Computed values

When the point defect Rh_i in GaN (gallium nitride) (charge +1, spin 1, about C3v symmetry, nucleus: Ga with 4 N at 1.92 to 1.94 Å, 4.12 Å from the atom with the most spin, mean of 3 alike) is calculated with DD-PBE0 on HSE06 geometries, the ⁶⁹Ga quadrupole coupling constant is 5.30 MHz and the Voronoi spin population of the atom is 0.021 electrons.